At the PBEsol+DMFT level, L21 MnCo2Ge (+2% biaxial strain in the (111) plane) shows a maximum PM-phase persistent d-shell moment of 3.422 Bohr magnetons and a maximum instantaneous local moment of a d shell of 3.598 Bohr magnetons.
At the PBEsol+DMFT level, WV2C (space group Cmcm) shows a maximum PM-phase persistent d-shell moment of 0.000 Bohr magnetons, a maximum instantaneous local moment of a d shell of 1.758 Bohr magnetons and a QP mass enhancement of 1.127.
According to PBEsol+DMFT, ordered MnSe0.2Te0.8 (space group No. 119) (on the lattice of Cd5SeTe4) has a maximum PM-phase persistent d-shell moment of 4.856 Bohr magnetons and a maximum instantaneous local moment of a d shell of 4.871 Bohr magnetons.
At the PBEsol+DMFT level, Mn2PtCu8 (space group C2/m) (remark: not the ground state) shows a maximum PM-phase persistent d-shell moment of 3.610 Bohr magnetons and a maximum instantaneous local moment of a d shell of 3.735 Bohr magnetons.
According to PBEsol+DMFT, Cs2LiRuC6N6 (space group No. 225) has a maximum PM-phase persistent d-shell moment of 0.747 Bohr magnetons and a maximum instantaneous local moment of a d shell of 1.522 Bohr magnetons.
According to PBEsol+DMFT, ordered Zr0.5Ti0.5S (space group No. 51) has a maximum PM-phase persistent d-shell moment of 0.212 Bohr magnetons, a maximum instantaneous local moment of a d shell of 1.629 Bohr magnetons and a QP mass enhancement of 1.188.
According to PBEsol+DMFT, NbMnRuGa (space group F-43m) (-1.5% biaxial strain in the (001) plane) has a maximum PM-phase persistent d-shell moment of 1.166 Bohr magnetons, a maximum instantaneous local moment of a d shell of 2.208 Bohr magnetons and a QP mass enhancement of 1.908.
According to PBEsol+DMFT, Sr2FeMoO6 (space group No. 123) has a maximum PM-phase persistent d-shell moment of 4.498 Bohr magnetons and a maximum instantaneous local moment of a d shell of 4.557 Bohr magnetons.